Calculated properties

gas-phase DEA channel Mn(allyl) + e⁻ → allyl⁻ + Mn by CCSD(T)//ωB97X-D3(BJ) (remark: not checked against measurements) → thermochemical threshold E<sub>th</sub>(0 K) 0.63 eV
W(N(CH<sub>3</sub>)<sub>2</sub>) fragment adsorbed on the (110) surface of tungsten by RPBE//rev-vdW-DF2 (remark: the same calculation in rev-vdW-DF2 missed its lab check) → E<sub>f</sub> (vs. W(s), CH<sub>4</sub>(g), NH<sub>3</sub>(g), H<sub>2</sub>(g)) 3.03 eV